Simulation summary

the K2Na2HgAs2 (0001) surface (space group R-3m) (9.4 Å slab) was studied in HSE, where its calculated E_g (direct) equals 1.244 eV.
Within rVV10, Ge3ZnO4 (space group Pm) is found to have a density of 4.478 g/cm³, an average nearest-neighbor distance of 1.929 Å, a cell length b of 3.171 Å, a c-axis length of 9.274 Å, a β (conventional cell) of 100.1 degrees and a Ge–neighbour distance averaged over the 3 closest atoms of 1.989 Å.
the K2AgCoH6 (11-20) surface (space group P-3m1) (11.2 Å slab) was studied in r2SCAN+rVV10, where its ionization potential equals 3.75 eV.
Within rMS-RPBEl, the (100) surface of ScFeSi (space group P4/nmm) (9.7 Å film) is found to have a density of states N(E) averaged over approximately E_F ± 0.2 eV of 0.772 states/eV per atom, an electron spin polarization in an energy window around E_F of -25.56 % and a highest spin moment of any atom of 1.649 Bohr magnetons.
the CaPdCuGa (11-20) surface (space group R3m) (8.6 Å slab) was studied in r²SCAN, where its surface energy equals 1.14 J m⁻².
The neutral cobalt vacancy in CoAl3 (space group P4_2/mnm) (supercell size: 32 atoms, chemical potential limit: Al-rich) was studied in r²SCAN, where its formation enthalpy equals 0.46 eV.
Sc2Cu2Zn3 (space group C2/m) was studied in vdW-DF3-opt1 (remark: doubtful: it includes the strain energy of another functional's geometry), where its formation energy per atom equals -0.33 eV/atom.
the Pt2CuIn4 (10-11) surface (space group R-3m) (7.4 Å slab) was studied in PET-OMAD-S (machine-learned potential), where its surface energy equals 0.82 J m⁻².
the Pt3Sn2 (001) surface (space group Pnma) (8.8 Å slab) was studied in LDA, where its work function equals 5.01 eV.
A phosphorus dopant on a carbon site in hafnium lead carbide MAX phase (1 out of 8) was studied in optB86b-vdW (remark: doubtful: it includes the strain energy of another functional's geometry), where its energy of substitution equals 0.58 eV.
K2PdHg2Cl8 (space group C2/m) was studied in GGA-PBEsol, where its volume per atom equals 26.0 Å³/atom.
HfLi3AuHg (space group P3m1) was studied in MACE-MPA-0 (machine-learned potential), where its formation energy per atom equals -0.25 eV/atom.
Within MACE-MPA-0 (machine-learned potential), NbMoN (space group P3m1) is found to have an isotropic shear modulus μ (Hill approximation) of 31.66 GPa, an E_VRH of 91.21 GPa, a c11 of 364.1 GPa, a c12 of 158.7 GPa, a c13 of 220.5 GPa and a c33 of 400.6 GPa.
Within WC, the MoRh3Zn2 (101) surface (space group P4/mmm) (10.9 Å slab) (remark: doubtful: it includes the strain energy of another functional's geometry) is found to have a surface energy of 2.45 J m⁻².
Within r2SCAN+rVV10, the ZrCoNiZn (110) surface (space group F-43m) (6.3 Å slab) is found to have a surface energy of 2.13 J m⁻².
the La8AuZn2 (100) surface (space group C2/m) (9.0 Å slab) was studied in r2SCAN+D3(BJ), where its calculated band gap equals 0.00 eV.
Within OFR2, a tungsten dopant on a niobium site in delta′-niobium nitride (1 out of 18) (remark: doubtful: it includes the strain energy of another functional's geometry) is found to have an energy of substitution of 2.10 eV.
Within HSE, the neutral cerium vacancy in CeCr2CSi2 (space group P4/mmm) (calculated in a cell of 24 atoms) is found to have a density of states N(E) averaged over approximately E_F ± 0.4 eV of 0.404 states/eV per atom.
the Ti2In3 (100) surface (space group P4/m) (10.1 Å slab) was studied in HSEsol, where its work function equals 4.21 eV.
AgCu (space group P4/mmm) was studied in r²SCAN, where its formation energy per atom equals 0.04 eV/atom.
Within rVV10, Nb3VO10 (space group Pm) is found to have an electron band mass of 2.12 mₑ.
NaSbSeS (space group P2/m) was studied in PBEsol+D3, where its electron band mass equals 0.20 mₑ.
Within HSE03, the CoPt5 (100) surface (space group Cmmm) (7.7 Å slab) (remark: doubtful: it includes the strain energy of another functional's geometry) is found to have a surface energy of 2.11 J m⁻².
A manganese dopant on a germanium site in trigonal GST-147 (1 out of 4) was studied in HSE (remark: doubtful: it includes the strain energy of another functional's geometry), where its energy of substitution equals -1.26 eV.